r²SCAN + spin-orbit coupling gives V12Cr in R-3m a MAE/V of 0.0025 MJ/m³ and an E_MAE of 0.0007 meV per magnetic atom.